Simulation summary

## willemite-II trisilicon tetranitride, selenium substitutional on nitrogen, 1 in 16
PBE results
remark: doubtful
substitution energy E$_{sub}$: 6.26 eV

## Na2SeO (space group P4/mmm)
PBE results
E$_{form}$: -0.78 eV per atom

## rock-salt PbTe (space group Fm-3m), (001) surface, 16.1 Å film
PBEsol results
surface energy γ: 0.25 J/m^2

## rhombohedral Mg$_2$AgCuSb$_2$ (space group R3m, no. 160), zinc substitutional on copper, 1 in 4
PBE results
lattice parameter along the a axis: 4.566 angstrom
c: 22.35 angstrom
average distance from the impurity site to the 8 nearest atoms: 2.838 angstrom
ΔV$_{atom}$/V$_{atom}$: 1.903 %